[r2SCAN meta-GGA] NiPtP (Pmn21): minimum nickel–phosphorus bond distance d_min = 2.20 Å, minimum platinum–phosphorus bond distance d_min = 2.35 Å
[r2SCAN meta-GGA] Pd2PtAu2 (#12): minimum palladium–gold bond distance d_min = 2.74 Å, minimum palladium–platinum bond distance d_min = 2.76 Å
[r2SCAN meta-GGA] BiZnF6 (#148): minimum zinc–fluorine bond distance d_min = 1.99 Å, minimum bismuth–fluorine bond distance d_min = 2.15 Å
[r2SCAN meta-GGA] Zr2TiNi3PdAs4 (Pm): minimum nickel–arsenic bond distance d_min = 2.34 Å, minimum palladium–arsenic bond distance d_min = 2.47 Å, minimum zirconium–arsenic bond distance d_min = 2.60 Å, minimum titanium–arsenic bond distance d_min = 2.66 Å
[r2SCAN meta-GGA] FeCo2Ni9 (P4/mmm): minimum cobalt–nickel bond distance d_min = 2.46 Å, minimum iron–nickel bond distance d_min = 2.46 Å, closest Ni–Ni contact distance = 2.46 Å
[r2SCAN meta-GGA] Nb4SiSe8 (R3m): minimum silicon–selenium bond distance d_min = 2.35 Å, minimum niobium–selenium bond distance d_min = 2.51 Å
[r2SCAN meta-GGA] CaYGa (#194): minimum yttrium–gallium bond distance d_min = 2.99 Å, closest Ca–Ca contact distance = 3.37 Å
[r2SCAN meta-GGA] YFe4Al (#216): closest Fe–Fe contact distance = 2.51 Å, minimum iron–aluminum bond distance d_min = 2.95 Å, minimum yttrium–iron bond distance d_min = 2.95 Å
[r2SCAN+rVV10] KLiSrBr4 (#11): minimum lithium–bromine bond distance d_min = 2.42 Å, minimum strontium–bromine bond distance d_min = 3.05 Å, minimum potassium–bromine bond distance d_min = 3.20 Å
[r2SCAN meta-GGA] Pt2AgIn4 (#166): minimum platinum–indium bond distance d_min = 2.73 Å, minimum platinum–silver bond distance d_min = 2.77 Å
[r2SCAN meta-GGA] SrC2 (C2/m): closest C–C contact distance = 1.25 Å, minimum strontium–carbon bond distance d_min = 2.76 Å
[r2SCAN+rVV10] PbSeCl (#12): closest Se–Se contact distance = 2.34 Å, minimum lead–chlorine bond distance d_min = 2.97 Å
[r2SCAN meta-GGA] Fr3LuF6 (I4/m): minimum lutetium–fluorine bond distance d_min = 2.13 Å, minimum francium–fluorine bond distance d_min = 2.96 Å
[r2SCAN meta-GGA] Tl2BiNpO6 (Fm-3m): minimum neptunium–oxygen bond distance d_min = 2.02 Å, minimum bismuth–oxygen bond distance d_min = 2.34 Å, minimum thallium–oxygen bond distance d_min = 3.09 Å
[r2SCAN meta-GGA] EuAcPd4 (F-43m): closest Pd–Pd contact distance = 2.78 Å, minimum europium–palladium bond distance d_min = 3.26 Å, minimum actinium–palladium bond distance d_min = 3.27 Å
[r2SCAN meta-GGA] TiMoCu (#129): closest Cu–Cu contact distance = 2.55 Å, minimum titanium–copper bond distance d_min = 2.63 Å, closest Mo–Mo contact distance = 2.69 Å